We ran DFT (r2SCAN) on Ba2Bi2O5 in P21/c (+2.4% biaxial strain in the (001) plane, other dimensions held) and found that its electron effective mass m* is 0.58 m₀.
When SnGe3O8 in No. 47 (-1.5% (001) biaxial strain) is calculated with DFT-PBE, the directionally averaged hole effective mass (harmonic mean) is 1.448 m₀, the strain energy is 9.171 meV/atom and the mean in-plane stress σ∥ (positive = tensile) is -9.430 GPa.
We ran DFT-PBE on a two-dimensional crystal of NbMoS3Se and found that its lattice parameter along the a axis is 3.313 Å, its lattice constant b is 5.738 Å, its average nearest-neighbour interatomic distance is 2.451 Å, its height difference Δz between the highest and lowest atoms is 3.268 Å, its min. Nb–1NN distance is 2.459 Å and its longest Nb bond length in the first coordination shell is 2.621 Å.
We ran PET-OMat-S (machine-learned potential) on TaNb4P5 in No. 187 (remark: without LO-TO splitting) and found that its highest-frequency Γ mode without LO–TO splitting is 400 cm-1.
We ran DFT-PBEsol on beta-LiAl in Fd-3m and found that its frequency of the lowest Γ-point optical mode (negative values denote imaginary frequencies) is 272.7 cm-1.
When W3MoS8 in No. 25 is calculated with GLLB-SC, the directionally averaged hole effective mass (harmonic mean) is 0.741 m₀.
When TaRuRhCo in Pmmm (at 7.5 GPa) is calculated with DFT-PBEsol, the DOS within ~0.2 eV of EF is 0.921 states/eV per atom and the ⟨vF⟩ is 3.788 10⁵ m/s.
We ran DFT-PBE on AgIn2 in R3m (at 1.5 GPa) and found that its calculated energy gap is 0.00 eV. In experiments on AgIn2 (C16, I4/mcm) at ambient pressure, the band gap is 0 eV (a metal, no gap).
When Hf2NO in No. 166 is calculated with DFT-PBE, the enthalpy of formation is -1.96 eV/atom.
We ran GFN1-xTB (tight binding) on CSi3 in No. 156 (-1% (0001) biaxial strain) and found that its cell volume per atom is 16.1 A^3/atom.
We ran DFT-PBEsol on AlAsO4 in I-4 and found that its G_Hill is 17.66 GPa, its E_Hill is 41.64 GPa, its stiffness matrix element C11 is 55.02 GPa, its stiffness matrix element C12 is -11.48 GPa and its stiffness matrix element C13 is 16.68 GPa.
We ran DFT-PBEsol on hafnium zirconate in No. 7 (biaxially strained by +2% in the (010) plane, cell otherwise fixed) and found that its electron effective mass m* is 1.94 m₀.
We ran DFT-PBEsol on nickel (uniaxially strained by -0.75% along [110]) and found that its total magnetic moment per atom is 0.66 μ_B/atom. Experiment gives unstrained Ni (Fm-3m) a saturation moment per atom of 0.6 μB (bulk value).
We ran DFT-PBE on BaSnP2O8 in P-3m1 and found that its electron effective mass m* is 0.59 m₀.
When HfZrSn2O8 in No. 89 is calculated with DFT-PBEsol, the cell volume per atom is 11.1 A^3/atom.
We ran PET-MAD-S 1.6 (machine-learned potential) on aluminium nitride in No. 194 (uniaxially strained by +1.5% along [11-20]) and found that its strain energy is 3.113 meV/atom and its longitudinal stress in uniaxial tension (+) or compression (−) is 7.731 GPa.
We ran DFT-PBEsol on In3GaN4 in No. 47 (external pressure of 3 GPa) (remark: doubtful) and found that its DOS within ~0.2 eV of EF is 0.202 states/eV per atom.
When layered perovskite K2MgF4 is calculated with DFT-PBEsol, the cell volume per atom is 14.7 A^3/atom.
We ran PET-MAD-S 1.6 (machine-learned potential) on SnGe2C3 in No. 9 (P1 ordered phase) and found that its G_Hill is 126.0 GPa, its E_Hill is 300.7 GPa, its highest Γ-point phonon frequency of the simulation cell is 737.4 cm-1 and its ΔE relative to the Imm2 configuration is -0.806 meV/atom.
When YCo4Ni in P-6m2 is calculated with SevenNet-0 (machine-learned potential), the cell volume per atom is 13.8 A^3/atom.
When a two-dimensional crystal of nickel thiophosphate (under an in-plane biaxial strain of +4.5%) is calculated with PET-OMAD-S (machine-learned potential) (remark: without LO-TO splitting), the highest-frequency Γ mode without LO–TO splitting is 497 cm-1.
We ran PBE+rVV10L on ZrSi3Ge4 in No. 8 (remark: doubtful: it includes the strain energy of another functional's geometry) and found that its enthalpy of formation is -0.06 eV/atom.
When BC2P in P2221 (-2.4% uniaxial strain along [100]) is calculated with DFT-PBE, the lattice parameter along the a axis is 3.959 Å, the lattice constant b is 4.095 Å, the lattice parameter c is 4.055 Å, the ρ_calc is 3.324 g/cm3, the average nearest-neighbour interatomic distance is 1.702 Å and the min. C–1NN distance is 1.651 Å.
When CoNi2CuAl4 in No. 47 is calculated with DFT-PBEsol, the enthalpy of formation is -0.55 eV/atom.